{"compound": "IrSbPS₄Cl₃", "space_group": "P-1", "method": "r2SCAN+rVV10", "formation energy from the elements [eV/atom]": -0.64}
{"compound": "Cu₂MgSi₂", "space_group": "I4/mmm", "system": "(116) surface plane", "method": "r2SCAN meta-GGA", "specific surface energy [J m-2]": 1.19}
{"compound": "copper(I) arsenide", "space_group": "Pm-3m", "method": "r2SCAN, harmonic", "lowest zone-centre optical mode frequency calculated with r2SCAN (negative if imaginary) [cm-1]": 116, "r2SCAN wavenumber of the highest optical mode at Γ excluding the non-analytical term [cm-1]": 196, "lowest wavenumber of the cell-doubling phonons calculated with r2SCAN (negative if imaginary) [cm-1]": 78, "r2SCAN most negative phonon frequency (0 if no imaginary modes) [cm-1]": 0, "maximum phonon frequency (r2SCAN) [cm-1]": 213, "average phonon frequency (r2SCAN) [cm-1]": 131}
{"compound": "HfAcN₂", "space_group": "R-3m", "method": "r2SCAN meta-GGA", "ρ_calc [g/cm3]": 11.83, "cohesion energy [eV/atom]": 6.42, "DOS(EF) [per eV per atom]": 0.261}
{"compound": "digallium trisulfide", "space_group": "P-3m1", "method": "DD-r2SCANH with spin-orbit coupling", "smallest vertical gap relative to the band gap Eg, both from DD-r2SCANH [eV]": 0.24}
{"compound": "Bi₂Te₃O₁₂", "space_group": "P-3m1", "method": "r2SCAN meta-GGA", "ρ_calc [g/cm3]": 5.74, "ΔE vs. competing phases [meV/atom]": 9, "cohesion energy [eV/atom]": 3.77}
{"compound": "CaWMo2S4", "space_group": "P-1", "method": "r2SCAN+rVV10", "magnetic moment [μB/atom]": 0.00}
{"compound": "AlWO4F", "space_group": "C2/c", "method": "r2SCAN meta-GGA", "magnetic moment [μB/atom]": 0.00}
{"compound": "Ta₂Hf₂In₂N₃", "space_group": "P-3m1", "method": "r2SCAN meta-GGA", "magnetic moment [μB/atom]": 0.00}
{"compound": "Sn₅InPt₃", "space_group": "C2/c", "method": "r2SCAN meta-GGA", "cell volume per atom [Å3/atom]": 22.4}
{"compound": "TiHfCa₂O₆", "space_group": "R3", "method": "r2SCAN meta-GGA", "ρ_calc [g/cm3]": 5.24, "ΔE vs. competing phases [meV/atom]": 48}
{"compound": "Al₄NiFe₄Mn", "space_group": "R3m", "method": "r2SCAN meta-GGA", "ρ_calc [g/cm3]": 6.00, "cohesion energy [eV/atom]": 4.35, "DOS(EF) [per eV per atom]": 0.609}